Computed values

Ir2CoGa (Fm-3m)
functional: r²SCAN
unscreened plasma energy of free electrons: 4.94 eV
lowest plasmon: 20.43 eV
sunlight absorbed by an opaque piece: 46 %
daylight through a 10 nm film: 16 %
mean interband ε2 from 800 to 2500 nm: 16

RhRu2ZrB (No. 123)
functional: r²SCAN
unscreened plasma energy of free electrons: 4.13 eV
least unscreened plasma energy over polarisations: 3.54 eV
lowest plasmon: 13.87 eV
sunlight absorbed by an opaque piece: 49 %
daylight through a 10 nm film: 21 %
width of hyperbolic range: 0.00 eV

AuPt9Hf2 (No. 123)
functional: r²SCAN
unscreened plasma energy of free electrons: 4.34 eV
least unscreened plasma energy over polarisations: 3.37 eV
sunlight absorbed by an opaque piece: 40 %
daylight through a 10 nm film: 11 %
width of hyperbolic range: 0.00 eV
mean interband ε2 from 800 to 2500 nm: 31

Sc2Ag (Pnma)
functional: r²SCAN
unscreened plasma energy of free electrons: 1.74 eV
least unscreened plasma energy over polarisations: 1.36 eV
lowest plasmon: 12.02 eV
plasmonic quality −ε1/ε2 at 633 nm: 0.07
sunlight absorbed by an opaque piece: 46 %
daylight through a 10 nm film: 34 %